With DFT (r2SCAN), we obtain for tetragonal KNaO [P4/nmm] a computed least direct gap of 3.14 eV.

Calculations on monoclinic LuCmO<sub>3</sub> [Cm] with hybrid DFT (HSE06) yield a computed least direct gap of 4.53 eV.

Calculations on tetragonal Cu<sub>2</sub>BeSiTe<sub>4</sub> [I-42m] with hybrid DFT (HSE06) yield a computed least direct gap of 1.06 eV.

With r2SCAN+rVV10, we obtain for orthorhombic AgHgSI [Pmc2<sub>1</sub>] a computed least direct gap of 1.83 eV.

Calculations on monoclinic LiGe<sub>2</sub>BN<sub>4</sub> [Pc] with DFT (r2SCAN) yield a computed least direct gap of 3.40 eV.

Calculations on wurtzite-derived MnGeN<sub>2</sub> with DFT (r2SCAN) yield a computed least direct gap of 2.00 eV.

Calculations on orthorhombic Ta<sub>3</sub>I<sub>7</sub> [Cmce] with hybrid DFT (HSE06) yield a computed least direct gap of 1.23 eV.

Calculations on inverse spinel NiIn<sub>2</sub>S<sub>4</sub> [Imma] with DFT-PBE yield a computed least direct gap of 0.41 eV.